Crystal  System  Method  Remark  Result
clean copper (111) surface  reaction [CHO2]* + Ru(tmm)(CO)3 → [CHO2]Ru(tmm)(CO)2* + CO (Ru(tmm)(CO)3 = tricarbonyl(trimethylenemethane)ruthenium) at a full inhibitor layer of HCOOH (bound by HCOOH → CHO2* + ½ H2; 6.7 per nm²), less one molecule per cell,, supercell area 1.48 nm², p_gas = 10 Pa  transition-state theory on rev-vdW-DF2//r²SCAN+rVV10  not checked against measurements; with estimated vibrations  Arrhenius activation energy referenced to the adsorbed state at 250 °C 1.61 eV; log10 k_fwd (k_fwd in s⁻¹, adsorbed reactant) at 250 °C -3.0; log k_b (base 10, backward reaction, s⁻¹) at 250 °C 4.0; Arrhenius activation energy for product desorption into the gas phase at 250 °C 0.85 eV; log10(k_des/s⁻¹) of the gaseous product at 250 °C 6.3; log10 of the fraction of impinging molecules that react at 250 °C -15.4
clean ruthenium (0001) surface  reaction Ru(EtCp)2 → C14H17Ru* + H* (by C-H scission; Ru(EtCp)2 = bis(ethylcyclopentadienyl)ruthenium) at a full inhibitor layer of benzenethiol (bound by PhSH → C6H5S* + ½ H2; 1.9 per nm²), supercell area 1.57 nm², p_gas = 10 Pa  transition-state theory on r²SCAN+rVV10  not checked against measurements; the inhibitors move aside, over an unknown barrier; with estimated vibrations  Arrhenius activation energy referenced to the adsorbed state at 250 °C 0.84 eV; base-10 logarithm of the Arrhenius A factor for reaction from the adsorbed precursor state in s⁻¹ at 250 °C 12.8; log10 k_fwd (k_fwd in s⁻¹, adsorbed reactant) at 250 °C 4.8; log k_b (base 10, backward reaction, s⁻¹) at 250 °C 11.3; log10 of the fraction of impinging molecules that react at 250 °C -6.8
clean tungsten (110) surface  reaction Mo(PhEt)2 → C16H19Mo* + H* (by C-H scission; Mo(PhEt)2 = bis(ethylbenzene)molybdenum) at a full inhibitor layer of butanethiol (bound by BuSH → C4H9S* + ½ H2; 6.1 per nm²), less one molecule per cell,, supercell area 1.48 nm², p_gas = 10 Pa  transition-state theory on rev-vdW-DF2//r²SCAN+rVV10  not checked against measurements; an unconfirmed saddle; the reference layer relaxed to a lower form; with estimated vibrations  Arrhenius activation energy referenced to the adsorbed state at 250 °C 1.40 eV; log10 k_fwd (k_fwd in s⁻¹, adsorbed reactant) at 250 °C -1.9; log k_b (base 10, backward reaction, s⁻¹) at 250 °C 10.7
bare TiN(100)  reaction Rh(acac)3 → Rh(acac)2* + acac* (Rh(acac)3 = tris(acetylacetonato)rhodium), 1.78 nm² cell, gas at 10 Pa  transition-state theory on r²SCAN+rVV10  this method missed its lab check on sticking probabilities; a higher saddle may lie on the way; crowded by its periodic images; the adsorbed molecule has a nearly broken bond  Arrhenius activation energy referenced to the adsorbed state at 250 °C 0.77 eV; base-10 logarithm of the Arrhenius A factor for reaction from the adsorbed precursor state in s⁻¹ at 250 °C 11.7; log10 k_fwd (k_fwd in s⁻¹, adsorbed reactant) at 250 °C 4.3; log10 of the forward rate per site in s⁻¹ at 250 °C, ignoring the reverse reaction 3.8
amorphous HfO2 slab terminated by 6.7 F per nm²  reaction [C4H9S]* + MoO2Cl2 → Cl* + [C4H9S]MoO2Cl at a full inhibitor layer of butanethiol (bound by BuSH + F* → C4H9S* + HF; 4.2 per nm²), less one molecule per cell,, supercell area 1.19 nm², p_gas = 10 Pa  transition-state theory on rev-vdW-DF2//r²SCAN+rVV10  not checked against measurements; from a constrained structure, not a true saddle; one patch of a glass that a learned potential made; the slab has a lower form; the true top may be higher; with estimated vibrations  Arrhenius activation energy referenced to the adsorbed state at 400 °C 0.66 eV; log10 k_fwd (k_fwd in s⁻¹, adsorbed reactant) at 400 °C 8.3; log10 of the fraction of impinging molecules that react at 400 °C -4.2
wurtzite CoO(0001) with 5.7 bridging OH per nm² (a model of cobalt's native oxide)  reaction O-H* + Hf(NMe2)4 → O-Hf(NMe2)3* + HNMe2 (Hf(NMe2)4 = tetrakis(dimethylamido)hafnium) at a full inhibitor layer of bis(dimethylamino)dimethylsilane (bound by SiMe2(NMe2)2 + H* → SiC4H12N* + C2H7N; 2.8 per nm²), less one molecule per cell,, 1.40 nm² cell, gas at 10 Pa  transition-state theory on HSE06-D3(BJ)//r²SCAN+rVV10  not checked against measurements; from a constrained structure, not a true saddle; with estimated vibrations  Arrhenius activation energy referenced to the adsorbed state at 250 °C 0.64 eV; log10 k_fwd (k_fwd in s⁻¹, adsorbed reactant) at 250 °C 3.7; log k_b (base 10, backward reaction, s⁻¹) at 250 °C 12.1; log10 of the fraction of impinging molecules that react at 250 °C -8.3
Mo(110) surface covered by half a monolayer of oxygen on triply coordinated sites in a (2×1) pattern  reaction HfCl4 → HfCl3* + Cl* at a full inhibitor layer of aniline (bound by aniline → C6H6N* + ½ H2; 3.9 per nm²), less one molecule per cell,, supercell area 1.82 nm², p_gas = 10 Pa  transition-state theory on optB88-vdW//r²SCAN+rVV10  not checked against measurements; from a constrained structure, not a true saddle; the top may be a constrained point on the way into the layer; with estimated vibrations  Arrhenius activation energy referenced to the adsorbed state at 250 °C 0.51 eV; log10 k_fwd (k_fwd in s⁻¹, adsorbed reactant) at 250 °C 7.2; log k_b (base 10, backward reaction, s⁻¹) at 250 °C 5.1; log10 of the forward rate per site in s⁻¹ at 250 °C, ignoring the reverse reaction 1.2
a-SiO2 with an OH site density of 4.1 sites/nm²  reaction O-[C3H9Si]* + Ni(dmap)2 → O-Ni(dmap)* + [C3H9Si]dmap (Ni(dmap)2 = bis(1-dimethylamino-2-propoxo)nickel) at a full inhibitor layer of (dimethylamino)trimethylsilane (bound by SiMe3(NMe2) + H* → SiC3H9* + C2H7N; 2.8 per nm²), supercell area 1.45 nm², p_gas = 10 Pa  transition-state theory on rev-vdW-DF2//r²SCAN+rVV10  not checked against measurements; a higher saddle may lie on the way; crowded by its periodic images; one patch of a glass that a learned potential made; the slab has a lower form; with estimated vibrations  Arrhenius activation energy referenced to the adsorbed state at 250 °C 2.93 eV; log10 k_fwd (k_fwd in s⁻¹, adsorbed reactant) at 250 °C -18.4
amorphous Si3N4 with 4.3 NH2 and 4.3 NH per nm², carrying the product of N-H* + MoO2(acac)2 → N-MoO2(acac)* + Hacac  reaction MoO2(acac)* + H2 → MoHO2* + Hacac, supercell area 2.33 nm², p_gas = 10 Pa  transition-state theory on optB88-vdW//r²SCAN+rVV10  not checked against measurements; its edge-sharing tetrahedra may be unusually reactive; one patch of a glass that a learned potential made; the precursor's own reaction is doubtful; the reference surface relaxed to a lower form; the slab has a lower form  Arrhenius activation energy referenced to the adsorbed state at 250 °C 1.37 eV; log10 k_fwd (k_fwd in s⁻¹, adsorbed reactant) at 250 °C -3.1; log k_b (base 10, backward reaction, s⁻¹) at 250 °C 10.7; log10 of the fraction of impinging molecules that react at 250 °C -15.6
silicon (100)-(2×1) surface in which every dimer carries one OH group and one hydrogen atom (OH always on the same side of the row)  reaction O-H* + RuCp2 → O-Ru(C5H5)* + CpH (RuCp2 = bis(cyclopentadienyl)ruthenium), supercell area 1.18 nm², p_gas = 10 Pa  transition-state theory on HSE06-D3(BJ)//r²SCAN+rVV10  r2SCAN+rVV10 missed its lab check on sticking probabilities; with estimated vibrations  Arrhenius activation energy referenced to the adsorbed state at 250 °C 2.25 eV; log10 k_fwd (k_fwd in s⁻¹, adsorbed reactant) at 250 °C -9.3; log k_b (base 10, backward reaction, s⁻¹) at 250 °C 5.1; log10 of the fraction of impinging molecules that react at 250 °C -18.6
AlN(0001), with NH2 on three in four of the top Al atoms and NH3 on the rest, carrying the product of N-H* + Ru(acac)3 → N-Ru(acac)2* + Hacac  reaction Ru(acac)2* + H2 → RuH(acac)* + Hacac, supercell area 1.00 nm², p_gas = 10 Pa  transition-state theory on r²SCAN+rVV10  not checked against measurements; a lower path may exist; the polar slab has an unscreened field; the precursor's own reaction is doubtful  Arrhenius activation energy referenced to the adsorbed state at 250 °C 0.94 eV; base-10 logarithm of the Arrhenius A factor for reaction from the adsorbed precursor state in s⁻¹ at 250 °C 10.3; log10 k_fwd (k_fwd in s⁻¹, adsorbed reactant) at 250 °C 1.3; log10 of the fraction of impinging molecules that react at 250 °C -12.1
clean cobalt (0001) surface  reaction [C3H9O3Si]* + HfCl4 → Cl* + [C3H9O3Si]HfCl3* at a full inhibitor layer of trimethoxy(propyl)silane (bound by Si(nPr)(OMe)3 → SiC6H15O3* + ½ H2; 1.4 per nm²), less one molecule per cell,, supercell area 1.47 nm², p_gas = 10 Pa  transition-state theory on rev-vdW-DF2//r²SCAN+rVV10  not checked against measurements; a higher saddle may lie on the way; from a constrained structure, not a true saddle; with estimated vibrations  Arrhenius activation energy referenced to the adsorbed state at 250 °C 0.03 eV; log10 k_fwd (k_fwd in s⁻¹, adsorbed reactant) at 250 °C 12.9; log k_b (base 10, backward reaction, s⁻¹) at 250 °C 8.5; log10 of the fraction of impinging molecules that react at 250 °C 0.0